Computed values

TiCo2Pt (P4/mmm); PET-OMat-S (machine-learned potential); Hill-averaged shear modulus GH: 119.5 GPa; Young's modulus E in the Hill approximation: 295.6 GPa; single-crystal elastic constant C11: 308.6 GPa; single-crystal elastic constant C12: 148.8 GPa; single-crystal elastic constant C13: 128.5 GPa; single-crystal elastic constant C33: 264.6 GPa
TaAgCu2 (I4/mmm); SevenNet-0 (machine-learned potential); Hill-averaged shear modulus GH: 53.31 GPa; Young's modulus E in the Hill approximation: 144.9 GPa; Γ-point frequency of the computational cell's topmost phonon branch: 203.6 cm-1; Poisson's ratio νH in the Hill approximation: 0.359; aggregate compressional wave velocity VP: 4.504 km/s; transverse acoustic velocity vT in polycrystalline form: 2.112 km/s
LaScZr2P4 (#10), 1/1 SL; PET-OMat-S (machine-learned potential); Hill-averaged shear modulus GH: 58.56 GPa; Young's modulus E in the Hill approximation: 147.4 GPa; Poisson's ratio νH in the Hill approximation: 0.259; aggregate compressional wave velocity VP: 6.032 km/s; transverse acoustic velocity vT in polycrystalline form: 3.441 km/s; Debye temperature from elastic constants: 415.5 K
CsRbZn2Sb2 (#164); PET-OMat-S (machine-learned potential); Hill-averaged shear modulus GH: 16.45 GPa; Young's modulus E in the Hill approximation: 39.76 GPa; single-crystal elastic constant C11: 67.59 GPa; single-crystal elastic constant C12: 17.38 GPa; single-crystal elastic constant C13: 5.13 GPa; single-crystal elastic constant C33: 31.91 GPa
Ti2Cu3Ag3 (#11), 2/2 SL; PET-MAD-S 1.6 (machine-learned potential); Hill-averaged shear modulus GH: 41.81 GPa; Young's modulus E in the Hill approximation: 112.3 GPa; Poisson's ratio νH in the Hill approximation: 0.343; aggregate compressional wave velocity VP: 4.527 km/s; transverse acoustic velocity vT in polycrystalline form: 2.216 km/s; Debye temperature from elastic constants: 301.3 K
Pb2SeS (#164), 3/3 SL; DFT-PBEsol; Hill-averaged shear modulus GH: 31.55 GPa; Young's modulus E in the Hill approximation: 79.83 GPa; Poisson's ratio νH in the Hill approximation: 0.265; aggregate compressional wave velocity VP: 3.493 km/s; transverse acoustic velocity vT in polycrystalline form: 1.974 km/s; Debye temperature from elastic constants: 218.0 K
MnCo3 (P4/mmm); MACE-MPA-0 (machine-learned potential); Hill-averaged shear modulus GH: 47.08 GPa; Young's modulus E in the Hill approximation: 128.3 GPa; single-crystal elastic constant C11: 164.0 GPa; single-crystal elastic constant C12: 160.6 GPa; single-crystal elastic constant C13: 138.9 GPa; single-crystal elastic constant C33: 199.4 GPa
La2Y2PTeSe2 (#6), 1/1 SL; MACE-MPA-0 (machine-learned potential); Hill-averaged shear modulus GH: 36.34 GPa; Young's modulus E in the Hill approximation: 92.21 GPa; Γ-point frequency of the computational cell's topmost phonon branch: 258.6 cm-1; Poisson's ratio νH in the Hill approximation: 0.269; aggregate compressional wave velocity VP: 4.429 km/s; transverse acoustic velocity vT in polycrystalline form: 2.491 km/s